DFT results

crystal & space group & system & functional & remark & result \\
\hline
orthorhombic NbW$_2$Mo$_3$ & Cmmm, orthorhombic & - & r2SCAN+D3(BJ)-ATM & - & average volume per atom 16.0 Å^3/atom \\
Ti4SiC2S & P-6m2 & - & PBEsol & without LO-TO splitting & highest-frequency Γ mode without LO–TO splitting 637 cm-1 \\
rhombohedral In$_8$P$_3$As$_5$ & R3m, rhombohedral & neutral P vacancy (site 1 of 3), simulation box of 48 atoms & HSE06 & doubtful: the moment doesn't fit the electron count, so bands are partly filled on this k-mesh & theoretical HOMO-LUMO gap 0.000 eV; total spin magnetic moment of the cell 0.883 μ_B; maximum site-projected spin moment 0.086 μ_B \\
ZrTaIr2 & P4/mmm & Au substituting for Ir, 1 in 16 & PET-OMat-S (machine-learned potential) & - & substitutional energy 1.09 eV \\
tetragonal YAsTe & P4/nmm, tetragonal & neutral As-on-Te antisite defect, simulation box of 48 atoms & r2SCAN & doubtful: the result may have an error that comes from the set-up or the analysis & average outward relaxation of the first-neighbor shell around the defect -0.069 Å \\
rhombohedral ScInO$_3$ & R$\bar{3}$, rhombohedral & - & PBEsol & - & theoretical band gap E$_g$ 2.96 eV \\
Ru4FeAl3 & P4/mmm & Co substituting for Fe, 1 in 4 & PBEsol & - & N(E) within ~0.4 eV of E$_F$ 0.711 states/eV per atom; spin polarization near the Fermi level 8.56 %; total spin magnetic moment of the cell 1.84 μ_B; maximum site-projected spin moment 2.357 μ_B \\
orthorhombic BiAlO$_3$ & Pnma, orthorhombic & (100) face, slab thickness = 10.8 Å & r2SCAN & - & γ$_{surf}$ 1.15 J/m^2 \\
angelellite (Fe$_4$As$_2$O$_{11}$) & - & - & PBEsol+DMFT & not the ground state & largest paramagnetic-state d-shell local moment at long times 4.725 μ_B; largest equal-time local magnetic moment of any d shell 4.750 μ_B \\
rhombohedral Zn$_2$HfGeO$_6$ & R3, rhombohedral & - & PBEsol & - & mass per unit volume 7.457 g/cm^3; mean nearest-neighbour distance 1.951 Å; length of lattice vector a 5.169 Å; unit cell dimension c 13.80 Å; average bond length from Ge to its 6 closest atoms 1.927 Å; average bond length from Hf to its 6 closest atoms 2.079 Å \\
tetragonal Ti$_2$Pt$_2$Pd & P4/mbm, tetragonal & neutral Ti vacancy, simulation box of 30 atoms & rMS-RPBEl & - & N(E) within ~0.4 eV of E$_F$ 0.653 states/eV per atom \\
8H-ZnS & - & Mo substituting for Zn (site 2 of 4), 1 out of 24 & BEEF-vdW & doubtful: it includes the strain energy of another functional's geometry & substitutional energy 3.46 eV \\
ZnCdHg6S4Te2Se2 & Cm & - & PET-OMAD-S (machine-learned potential) & - & maximum zone-centre phonon frequency ω$_{max}$ of the modelled cell 278.9 cm-1; ΔE$_{mix}$ vs. Imm2 CdHg$_3$S$_2$TeSe and Imm2 ZnHg$_3$S$_2$TeSe -0.137 meV/atom \\
rhombohedral YCo$_2$Zn & R3m, rhombohedral & neutral Zn-on-Co antisite defect (site 1 of 2), simulation box of 32 atoms & r2SCAN & - & N(E) within ~0.4 eV of E$_F$ 0.514 states/eV per atom; spin polarization near the Fermi level -0.12 %; total spin magnetic moment of the cell 20.66 μ_B; maximum site-projected spin moment 1.764 μ_B \\
monoclinic In$_3$GaAl$_2$N$_6$ & C2, monoclinic & Cd substituting for Al, 1 out of 8 & r2SCAN & - & length of lattice vector a 10.48 Å; unit cell dimension b 4.725 Å; unit cell dimension c 6.709 Å; mean dopant-site bond length (CN = 4) 2.213 Å; volumetric strain based on volume per atom 1.879 % \\
TeAs2 & P-3m1 & neutral As vacancy (site 1 of 3), 63-atom cell & HSE06+D3(BJ) & doubtful & total spin magnetic moment of the cell 0.500 μ_B; maximum site-projected spin moment 0.023 μ_B \\